Calculated properties

| compound | theory | remark | barrier to pass through the sheet from where it lands (from above) [eV] | barrier to pass through the sheet from where it lands (from below) [eV] |
|---|---|---|---|---|
| Pt single atom + 21.8° 5/7 tilt GB (B-B bonds) in free-standing h-BN monolayer | HSE06+rVV10 on r2SCAN+rVV10 geometries | not checked against measurements | 3.34 | 3.33 |